Zn_Si point defect close to the interface of amorphous SiO2 on amorphous InGaZnO4, interface 1, depth 5.3 Å into a-SiO2, 4 oxygen neighbors
functional: HISS
remark: one site in one model; shallow levels aren't counted
stable charge with the Fermi level at the VBM of amorphous InGaZnO4: 0.00 e
stable charge with the Fermi level at the CBM of amorphous InGaZnO4: -2 e

Zn_Al point defect close to the interface of amorphous Al2O3 on amorphous InGaZnO4, interface 2, depth 4.9 Å into a-Al2O3, 5 oxygen neighbors
functional: HISS
remark: one site in one model; shallow levels aren't counted
stable charge with the Fermi level at the VBM of amorphous InGaZnO4: 1 e
stable charge with the Fermi level at the CBM of amorphous InGaZnO4: -1 e